compound; symmetry; system; functional; result
Li2Mg2TlGaO6; C2; ε_biax = +1.5% in the (001) plane, all other strains zero; LDA; theoretical direct band gap 1.934 eV
Sr3STe2; I4/mmm; -; PBEsol; "hole effective mass (harmonic mean over directions) 0.336 m₀; Hill shear modulus 24.46 GPa; polycrystalline Young's modulus (Hill) 60.68 GPa; c11 68.94 GPa; c12 34.08 GPa"
AgAl3; C2/c; -; PBEsol; electronic DOS in a window of about ±0.2 eV centered on the Fermi energy 0.353 states/eV per atom
Ti4MoAl3; I4/mmm; -; PBEsol; electrical resistivity at 300 K 96.6 micro-ohm cm
Ag2ZnSnS4; I-4; at 4 GPa; LC-ωPBE; theoretical energy gap 6.82 eV
Al6P3AsSb2; P3m1; -; r²SCAN; "minimum optical phonon frequency ω_min at the Γ point (imaginary modes negative) 41.84 cm⁻¹; Tr(κL)/3 at room temperature 30.75 W/m-K; lattice thermal conductivity perpendicular to the c axis at room temperature 39.21 W/m-K; isotropic average of the lattice thermal conductivity tensor at room temperature in the absence of isotopic disorder 31.13 W/m-K"
Y2GeO5; Cmc21; (001)-plane biaxial strain: +2%; SCAN0; theoretical energy gap 4.76 eV
1T-NbS2; -; -; HISS+SOC; electronic DOS in a window of about ±0.4 eV centered on the Fermi energy 0.432 states/eV per atom